Task: estimate the r2SCAN+D3(BJ) result for monoclinic W2Se3S in #8 (+2.4% (001) biaxial strain, out-of-plane dimension fixed).
Answer: strain-induced change in total energy 17.52 meV/atom and average in-plane stress (σxx + σyy)/2 (tensile > 0) 5.683 GPa

Q: What does r²SCAN give for HfSiO4 in Fmmm (-1.6% uniaxial strain along [010]) (remark: doubtful)?
A: The directionally averaged hole effective mass (harmonic mean) is 1.803 mₑ.

Q: What does GGA-PBE give for monoclinic GeSi8C3 in #8 (under uniaxial strain of -1% in the [001] direction)?
A: The average DOS within approximately ±0.4 eV of the Fermi level is 0.109 states/eV per atom.

Q: What does revPBE+D3(BJ) give for hexagonal rubidium telluride in #194 (P = 6 GPa)?
A: The directionally averaged hole effective mass (harmonic mean) is 0.404 mₑ.

Q: What does PBE+U give for monoclinic NaMn2PbF9 in #15?
A: The net magnetization is 0.61 μ_B/atom.

Q: What does PBE+D3(BJ) give for WZrS4 in P-6m2 (-1.5% biaxial strain in the (0001) plane)?
A: The average volume per atom is 18.9 A^3/atom.

Task: estimate the PET-OMAD-S (machine-learned potential) result for tetragonal GeGa2Te4 in #119.
Answer: heat of formation -0.08 eV atom⁻¹

Experimentally, NaF (Fm-3m) has a band gap of 11.5 eV (approximate).
Q: What does GGA-PBE give for rock-salt sodium fluoride?
A: The theoretical bandgap is 6.09 eV.